We ran PBEsol on In2La3 (Immm) (-2.4% biaxial strain in the (010) plane) (remark: without LO-TO splitting) and found that its highest optical phonon frequency at Γ is 159 cm^-1.
We ran r2SCAN on AuKGe2 (P4/mmm) and found that its atomic volume is 44 Å³/atom.
We ran MACE-MPA-0 (machine-learned potential) on BaAl2PbO6 (R-3) and found that its G_H is 38.71 GPa, its Hill Young's modulus E_H is 102.7 GPa, its elastic constant C11 is 219.6 GPa, its elastic constant C12 is 87.54 GPa, its elastic constant C13 is 39.36 GPa and its elastic constant C33 is 146.6 GPa.
We ran PBEsol on CdBeSi2P4 (I-4) and found that its θ_D from elastic constants is 491.9 K.